Computed values

Calculations on carbon-site nitrogen (5-fold site) in magnesium carbide (Mg2C3) (space group C2/m) (1/36 substitution) with optB88-vdW (remark: doubtful: it includes the strain energy of another functional's geometry) yield a substitution energy of -0.80 eV. With DFT-PBEsol, we obtain for sulfur-site tellurium (7-fold site) in sodium platinum sulfide (Na2PtS2) (space group Cmc2_1) (1/12 substitution) a substitution energy of 0.89 eV. With optB88-vdW, we obtain for tantalum-site molybdenum in Ta-Ni compound TaNi (space group P4/nmm) (1/16 substitution) (remark: doubtful: it includes the strain energy of another functional's geometry) a substitution energy of 0.74 eV. Calculations on tellurium-site chlorine in indium bismuth telluride (In4BiTe2) (space group I4_1/amd) (1/8 substitution) with r2SCAN+D3(BJ)-ATM yield a substitution energy of -0.88 eV.